Computed values

Task: estimate the HSE06 ΔSCF on r2SCAN+rVV10 geometries result for a C atom (bonded to 3 H and C) of intact adsorbed acetic acid on aminated monoclinic HfO2(001) (bridging NH2: 3.8 nm⁻², bridging OH: 3.8 nm⁻²) (adsorption density 0.95 nm⁻²) (remark: its lab check passed, but had no case like this; the surface is metastable, as it has a lower form; at best metastable, as a reacted form is lower; a bond of the surface opens).
Answer: C 1s XPS peak position on a binding-energy scale zeroed at the adsorbate-free surface's vacuum level and calibrated with one measured line 289.75 eV

Q: What does PBEsol ΔSCF on r2SCAN+rVV10 geometries give for a C atom (in C2H6Ga; bonded to 3 H and Ga; one of 2 alike) of reacted GaMe3 (split into C2H6Ga (on O) and CH3 (on Si)) on surface of dried amorphous SiO2, with exposed Si atoms under strain and 1.4 free OH per square nanometre (adsorption density 0.69 nm⁻²) (remark: its lab check passed, but had no case like this; one small patch, and a learned potential made the glass; the surface is metastable, as it has a lower form; other products may be lower)?
A: The C 1s XPS peak position on a binding-energy scale zeroed at the adsorbate-free surface's vacuum level and calibrated with one measured line is 289.79 eV.

Task: estimate the r2SCAN ΔSCF on r2SCAN+rVV10 geometries result for a C atom (bonded to 3 H and Si; one of 6 alike) of intact adsorbed SiMe3(NHSiMe3) on clean RuAl(110) (adsorption density 1.00 nm⁻²) (remark: its lab check passed, but had no case like this; at best metastable, as a reacted form is lower; the hole is probably overscreened in this small cell; a charge-transfer final state, so the main line may lie higher).
Answer: C 1s binding energy (referenced to the Fermi level, calibrated to one measured line) 284.98 eV

Task: estimate the PBEsol ΔSCF on r2SCAN+rVV10 geometries result for a C atom (bonded to O and 2 C, and to Co of the surface) of intact adsorbed acetylacetone (enol) on clean CoSi2(111) surface with Si–Co–Si trilayer termination (adsorption density 0.91 nm⁻²) (remark: its lab check passed, but had no case like this).
Answer: C 1s binding energy (referenced to the Fermi level, calibrated to one measured line) 285.53 eV

Task: estimate the PBEsol ΔSCF on r2SCAN+rVV10 geometries result for a C atom (bonded to 3 H and I) of intact adsorbed CH3I on bare Cu(111) surface (adsorption density 1.14 nm⁻²) (remark: its lab check passed, but had no case like this).
Answer: C 1s binding energy (referenced to the Fermi level, calibrated to one measured line) 284.29 eV

Task: estimate the HSE06 ΔSCF on r2SCAN+rVV10 geometries result for a C atom (in C5H9O2; bonded to H and 2 C) of reacted acetylacetone (enol) (turned into C5H9O2 (with H from the slab, on Si)) on Si(110):H with a single H on every topmost Si atom (adsorption density 0.80 nm⁻²) (remark: other products may be lower).
Answer: C 1s XPS peak position on a binding-energy scale zeroed at the adsorbate-free surface's vacuum level and calibrated with one measured line 288.73 eV

Task: estimate the RPBE ΔSCF on r2SCAN+rVV10 geometries result for a C atom (in C5O5W; bonded to O and W, and to 3 W of the surface; C-O 1.29 Å, C-W 2.12 Å, C-surface W 2.22 to 2.43 Å) of reacted W(CO)6 (split into C5O5W (on W) and CO (on W)) on bare W(110) surface (adsorption density 0.88 nm⁻²) (remark: its lab check passed, but had no case like this; other products may be lower).
Answer: C 1s binding energy (referenced to the Fermi level, calibrated to one measured line) 284.81 eV

Q: What does r2SCAN ΔSCF on r2SCAN+rVV10 geometries give for a C atom (in C5H8O2; bonded to H and 2 C) of reacted acetylacetone (enol) (inserted into a surface Ge-Si bond) on Si0.5Ge0.5(100), with OH on each dimer's Si and H on its Ge, on alternate sides of the row (coverage 0.82 per nm²) (remark: one random arrangement of the alloy; other products may be lower)?
A: The C 1s XPS peak position on a binding-energy scale zeroed at the adsorbate-free surface's vacuum level and calibrated with one measured line is 288.53 eV.

Task: estimate the RPBE ΔSCF on r2SCAN+rVV10 geometries result for a C atom (in C9H17N2Zr; bonded to 3 H and N; one of 4 alike) of reacted ZrCp(NMe2)3 (split into C9H17N2Zr (on Ir) and C2H6N (on Ir)) on bare Ir(111) surface (adsorption density 0.98 nm⁻²) (remark: its lab check passed, but had no case like this; other products may be lower).
Answer: C 1s binding energy (referenced to the Fermi level, calibrated to one measured line) 285.17 eV

Task: estimate the PBEsol ΔSCF on r2SCAN+rVV10 geometries result for a C atom (in C2F3O2; bonded to 3 F and C) of reacted CF3COOH (split into C2F3O2 (on Al) and H (on O)) on bare, unpassivated (0001) surface of the α polymorph of Al2O3 (adsorption density 0.73 nm⁻²) (remark: its lab check passed, but had no case like this; other products may be lower; less sure, as electrons probably drifted into a level that the hole pulls down).
Answer: C 1s XPS peak position on a binding-energy scale zeroed at the adsorbate-free surface's vacuum level and calibrated with one measured line 297.76 eV

Task: estimate the HSE06 ΔSCF on r2SCAN+rVV10 geometries result for a C atom (in C5H7O2; bonded to O and 2 C; one of 2 alike) of reacted acetylacetone (enol) (split into C5H7O2 (on Ga) and H (on N)) on clean GaN(10-10) (adsorption density 1.01 nm⁻²) (remark: its lab check passed, but had no case like this; other products may be lower; less sure, as electrons probably drifted into a level that the hole pulls down).
Answer: C 1s XPS peak position on a binding-energy scale zeroed at the adsorbate-free surface's vacuum level and calibrated with one measured line 292.09 eV

Q: What does RPBE ΔSCF on r2SCAN+rVV10 geometries give for a C atom (bonded to 3 H and C) of intact adsorbed EtSH on bare Mo(110) surface (adsorption density 0.89 nm⁻²) (remark: its lab check passed, but had no case like this; at best metastable, as a reacted form is lower; the hole is probably overscreened in this small cell; a charge-transfer final state, so the main line may lie higher)?
A: The C 1s binding energy (referenced to the Fermi level, calibrated to one measured line) is 285.38 eV.

Q: What does r2SCAN ΔSCF on r2SCAN+rVV10 geometries give for a C atom (bonded to 2 C and N; one of 2 alike) of intact adsorbed benzotriazole on bare TiSi2 (001) substrate (C54 phase) (adsorption density 0.64 nm⁻²) (remark: its lab check passed, but had no case like this; the thin slab distorts; the surface is metastable, as it has a lower form)?
A: The C 1s binding energy (referenced to the Fermi level, calibrated to one measured line) is 285.73 eV.

Q: What does PBEsol ΔSCF on r2SCAN+rVV10 geometries give for a C atom (in C2H5Ga; bonded to 3 H and C) of reacted GaEt3 (split into C2H5Ga (on Ni) and 2 × C2H5 (on Si)) on clean NiSi(010) (Pnma setting, b the shortest axis) (adsorption density 0.89 nm⁻²) (remark: its lab check passed, but had no case like this; the thin slab distorts; the surface is metastable, as it has a lower form; other products may be lower)?
A: The C 1s binding energy (referenced to the Fermi level, calibrated to one measured line) is 284.97 eV.

Q: What does r2SCAN ΔSCF on r2SCAN+rVV10 geometries give for a C atom (in C8H13Pt; bonded to 3 H and Pt; one of 2 alike) of the adsorbed product of the step Pt(MeCp)Me3 → Pt(MeCp)Me2* + Me* on Ru(0001)-p(2×2)-O (θ = 1/4, hcp sites) (adsorption density 0.99 nm⁻²) (remark: its lab check passed, but had no case like this; the product may have lower forms)?
A: The C 1s binding energy (referenced to the Fermi level, calibrated to one measured line) is 283.65 eV.

Task: estimate the r2SCAN ΔSCF on r2SCAN+rVV10 geometries result for a C atom (in CH3O; bonded to 3 H and O) of reacted MeOH (split into CH3O (on Ga) and H (on O)) on amorphous InGaZnO4 with 6.9 OH per nm² (coverage 0.86 per nm²) (remark: its lab check passed, but had no case like this; one small patch, and a learned potential made the glass; the surface is metastable, as it has a lower form; other products may be lower).
Answer: C 1s XPS peak position on a binding-energy scale zeroed at the adsorbate-free surface's vacuum level and calibrated with one measured line 291.02 eV

Q: What does r2SCAN ΔSCF on r2SCAN+rVV10 geometries give for a C atom (in CH5GaN; bonded to 3 H and Ga) of the adsorbed product of the step N-GaMe2* + NH3 → N-GaMe(NH2)* + CH4 (earlier: GaMe3 binds at N-H and loses Me as CH4) on β-Si3N4(0001) surface with 6.0 NH2 and 6.0 NH groups per nm² (adsorption density 0.67 nm⁻²) (remark: its lab check passed, but had no case like this; the product may have lower forms)?
A: The C 1s XPS peak position on a binding-energy scale zeroed at the adsorbate-free surface's vacuum level and calibrated with one measured line is 287.88 eV.

Q: What does PBEsol ΔSCF on r2SCAN+rVV10 geometries give for a C atom (in C8H10O2Ru; bonded to 3 C and Ru; one of 2 alike) of the adsorbed product of the step Ru(dmbd)(CO)3 → Ru(dmbd)(CO)2* + CO* (dmbd = 2,3-dimethylbutadiene) on bare Al(111) surface (adsorption density 0.91 nm⁻²) (remark: its lab check passed, but had no case like this; the product may have lower forms)?
A: The C 1s binding energy (referenced to the Fermi level, calibrated to one measured line) is 285.25 eV.

Task: estimate the PBEsol ΔSCF on r2SCAN+rVV10 geometries result for a C atom (in C5H7O; bonded to 3 H and C; one of 2 alike) of reacted acetylacetone (enol) (split into C5H7O (on Ta) and OH (on Ta)) on distorted cubic TaN(100) without adsorbates (adsorption density 0.65 nm⁻²) (remark: its lab check passed, but had no case like this; the thin slab distorts; the surface is metastable, as it has a lower form; the slab is probably too thin, so it may be 0.4 eV off; other products may be lower).
Answer: C 1s binding energy (referenced to the Fermi level, calibrated to one measured line) 284.71 eV

Q: What does RPBE ΔSCF on r2SCAN+rVV10 geometries give for a C atom (bonded to 3 H and O; one of 3 alike) of gaseous (cyclopentadienyl)trimethoxotitanium (TiCp(OMe)3) (free molecule)?
A: The E_B(C 1s) (E_vac = 0, calibrated to one experimental line) is 291.67 eV and the XPS chemical shift of C 1s vs. C bonded to 4 H in CH4(g) is 0.83 eV.

Q: What does HSE06 ΔSCF on r2SCAN+rVV10 geometries give for a C atom (bonded to 3 H and N) of gaseous ethylmethylamine (HNEtMe) (free molecule)?
A: The E_B(C 1s) (E_vac = 0, calibrated to one experimental line) is 291.33 eV and the XPS chemical shift of C 1s vs. C bonded to 4 H in CH4(g) is 0.49 eV.

Q: What does RPBE ΔSCF on r2SCAN+rVV10 geometries give for a C atom (bonded to H and 2 C; C-C 1.39 Å; the lower in binding energy of 2 such) of gaseous aniline (free molecule)?
A: The E_B(C 1s) (E_vac = 0, calibrated to one experimental line) is 289.60 eV and the XPS chemical shift of C 1s vs. C bonded to 4 H in CH4(g) is -1.24 eV.

Task: estimate the PBEsol ΔSCF on r2SCAN+rVV10 geometries result for a C atom (in C3H9Si; bonded to 3 H and Si; one of 3 alike) of the adsorbed product of the step SiMe3(NMe2) → SiMe3* + NMe2* on bare Ge(100) in the p(2×2) buckled-dimer reconstruction (adsorption density 0.78 nm⁻²) (remark: its lab check passed, but had no case like this; the product may have lower forms).
Answer: C 1s XPS peak position on a binding-energy scale zeroed at the adsorbate-free surface's vacuum level and calibrated with one measured line 288.74 eV

Task: estimate the PBEsol ΔSCF on r2SCAN+rVV10 geometries result for a C atom (in C9H17N2Zr; bonded to H, 2 C and Zr; one of 5 alike) of the adsorbed product of the step O-H* + ZrCp(NMe2)3 → O-Zr(C5H5)(NMe2)2* + HNMe2 on hydroxylated m-ZrO2(-111) slab with 4.5 bridge-bonded OH per nm² of surface (adsorption density 0.75 nm⁻²) (remark: its lab check passed, but had no case like this; the product may have lower forms).
Answer: C 1s XPS peak position on a binding-energy scale zeroed at the adsorbate-free surface's vacuum level and calibrated with one measured line 289.28 eV